First-principles data

formula & space group & functional & result \\
\hline
TaTl$_{3}$Se$_{2}$ & P-6m2 & r2SCAN+rVV10 & share of sunlight that a flat surface absorbs 41 %; plasmonic quality −ε1/ε2 at 633 nm 0.11; reflectance at 633 nm 56 % \\
Ag$_{4}$BrF$_{2}$ & P4/mmm & r2SCAN+rVV10 & share of sunlight that a flat surface absorbs 67 %; plasmonic quality −ε1/ε2 at 1550 nm 0.77; reflectance at 1550 nm 62 %; contrast of the reflectance between polarisations at 1550 nm 9 points \\
AlPd$_{2}$Mg & Fm-3m & r2SCAN & share of sunlight that a flat surface absorbs 23 %; plasmonic quality −ε1/ε2 at 633 nm 2.55; reflectance at 633 nm 80 %; transmittance of daylight through a film 10 nm thick 60 %; contrast of the reflectance between polarisations at 633 nm 0 points; ratio of the second-greatest to the greatest of the three principal plasma energies 1 \\
1T-RhTe2 & P-3m1 & r2SCAN & share of sunlight that a flat surface absorbs 43 %; plasmonic quality −ε1/ε2 at 633 nm 0.00; reflectance at 633 nm 49 %; share of daylight that a film 10 nm thick passes 24 % \\
PbPd$_{9}$Mg$_{2}$ & I4mm & r2SCAN & share of sunlight that a flat surface absorbs 34 %; plasmonic quality −ε1/ε2 at 532 nm 0.42; reflectance at 532 nm 60 %; transmittance of daylight through a film 10 nm thick 24 % \\
YPt2In7 & I4/mmm & r2SCAN & share of sunlight that a flat surface absorbs 36 %; plasmonic quality −ε1/ε2 at 633 nm 0.17; reflectance at 633 nm 61 %; transmittance of daylight through a film 10 nm thick 20 % \\
Ni$_{4}$CaB & P6/mmm & r2SCAN & share of sunlight that a flat surface absorbs 40 %; plasmonic quality −ε1/ε2 at 633 nm 0.28; reflectance at 633 nm 58 %; transmittance of daylight through a film 10 nm thick 26 %; contrast of the reflectance between polarisations at 633 nm 16 points \\
CaB$_{5}$As & P4mm & r2SCAN & share of sunlight that a flat surface absorbs 51 %; plasmonic quality −ε1/ε2 at 800 nm 2.17; reflectance at 800 nm 41 %; transmittance of daylight through a film 10 nm thick 69 %; contrast of the reflectance between polarisations at 800 nm 78 points \\
SrCuZn & Pnma & r2SCAN & share of sunlight that a flat surface absorbs 34 %; plasmonic quality −ε1/ε2 at 555 nm 0.60; reflectance at 555 nm 65 %; transmittance of daylight through a film 10 nm thick 27 %; contrast of the reflectance between polarisations at 555 nm 14 points; ratio of the second-greatest to the greatest of the three principal plasma energies 0.70 \\
YAlC & Cmcm & r2SCAN & share of sunlight that a flat surface absorbs 52 %; plasmonic quality −ε1/ε2 at 633 nm 0.00; reflectance at 633 nm 42 %; transmittance of daylight through a film 10 nm thick 30 %; contrast of the reflectance between polarisations at 633 nm 2 points; ratio of the second-greatest to the greatest of the three principal plasma energies 0.85 \\
Heusler LuPd2In & Fm-3m & r2SCAN & share of sunlight that a flat surface absorbs 32 %; plasmonic quality −ε1/ε2 at 633 nm 1.63; reflectance at 633 nm 74 %; transmittance of daylight through a film 10 nm thick 56 %; contrast of the reflectance between polarisations at 633 nm 0 points; mean ε2 of the transitions between bands from 800 to 2500 nm 25.2 \\
RaNi2As2 & I4/mmm & r2SCAN & share of sunlight that a flat surface absorbs 50 %; transmittance of daylight through a film 200 nm thick 0.0 % \\